Simulation summary

Task: estimate the optB88-vdW//rev-vdW-DF2 result for the reaction Ru(acac)2(CO)* → Ru(acac)2* + CO* on Ru(10-11) (acac: acetylacetonate) (remark: this method puts whole depositions too far uphill).
Answer: reaction energy with each species adsorbed separately 0.08 eV

Q: What does optB88-vdW//r²SCAN+rVV10 give for the reaction MoCl5 → MoCl5* (between the inhibitors) at a full inhibitor layer of 1-hexyne (bound by BuCCH → C6H9* + ½ H2; 5.9 per nm²), less one molecule per cell, on Mo (110), bare (lateral cell area: 1.54 nm²) (remark: not checked against measurements)?
A: The final-state energy with products adsorbed, relative to reactants at infinite separation is -1.58 eV.